First-principles data

We ran r2SCAN+rVV10 on the cubic LuIr2(111)/hexagonal BN(0001) interface (remark: this method failed a lab check: work of separation) and found that its ideal work of separation (W_sep) is 0.599 J/m2. We ran r2SCAN+rVV10 on the trigonal ZrTe2(0001)/cubic TiIr3(111) interface and found that its ideal work of separation (W_sep) is 1.57 J/m2, its shortest nearest-neighbour distance across the interface is 2.66 Å and its contact potential is -0.000489 eV. We ran r2SCAN+rVV10 on Fm-3m VN(100) on P31c Ge3N4(10-10) (remark: this method failed a lab check: work of separation) and found that its ideal work of separation (W_sep) is 1.52 J/m2. When the orthorhombic LaLuO3(100)/rhombohedral NaInS2(10-14) interface is calculated with r2SCAN+rVV10, the ideal work of separation (W_sep) is 0.860 J/m2, the shortest nearest-neighbour distance across the interface is 2.15 Å and the interface dipole potential step ΔV is -0.338 eV.